First-principles data

A Br atom (in Br2Hf; bonded to Hf; one of 2 alike) of the adsorbed product of the step O-H* + O-HfBr3* → (O)2HfBr2* + HBr (earlier: HfBr4 binds at O-H and loses Br as HBr) on am-SiO$_2$ with a surface OH concentration of 4.1 per nm² (coverage 0.69 × 10¹⁴ cm⁻²) was studied in r2SCAN ΔSCF on r2SCAN+rVV10 geometries (remark: its lab check passed, but had no case like this; one small patch, and a learned potential made the glass; the surface is metastable, as it has a lower form; the product may have lower forms), where its Br 3d5/2 XPS peak position on a binding-energy scale zeroed at the adsorbate-free surface's vacuum level and calibrated with one measured line equals 75.54 eV.